First-principles data

We ran HSE06 hybrid DFT on Si at the P position (SiP) in In3PAs2 (space group P3m1) (1/4 substitution) (remark: doubtful) and found that its net magnetic moment of the simulation cell (spin only) is 0.001 μB and its highest spin moment of any atom is 0.000 μB.
When the (001) surface of rock-salt PbSe (space group Fm-3m) (18.3 Å film) is calculated with RPBE, the valence band maximum below the vacuum level is 4.3 eV.
When Cd at the In position (CdIn) (site 2 of 2) in GaIn2P3 (space group P3m1) (1/8 substitution) is calculated with DFT-LDA, the theoretical widest band gap in the vicinity of the Fermi level is 0.389 eV and the theoretical HOMO-LUMO energy gap ΔEHL is 0.000 eV.
We ran DFT-LDA on a sheet of InGaSeTe (space group P3m1) (2 layers) (remark: doubtful) and found that its valence band maximum below the vacuum level is 4.8 eV.
We ran DFT-LDA on the (100) surface of C54 TiSi2 (space group Fddd) (6.0 Å film) and found that its density of states N(E) averaged over approximately EF ± 0.2 eV is 0.708 states/eV per atom.
We ran r2SCAN meta-GGA on Ni at the vanadium position (Ni_V) in MoHfV2O8 (space group Cmmm) (1/4 substitution) (remark: doubtful: it includes the strain energy of another functional's geometry) and found that its energy of substitution is 3.7 eV.
We ran SevenNet-0+D3(BJ) (machine-learned potential) on N at the O position (NO) in ordered Mg0.5Zn0.5O (space group R-3m) (biaxial ε∥ = -1.5% in (0001) ({111} in cubic indices), 1/26 substitution) and found that its energy of substitution is 3.7 eV.
When the (010) surface of HfZr2CN2 (space group Immm) (9.2 Å film) is calculated with PET-MAD-S 1.6 (machine-learned potential), the E_surf is 1.6 J/m^2.